Calculated properties

| Compound | Symmetry | Functional | Formation enthalpy [eV atom⁻¹] |
|---|---|---|---|
| RuRh$_{2}$Al$_{3}$ | P4/mmm | AM05+SOC | -0.96 |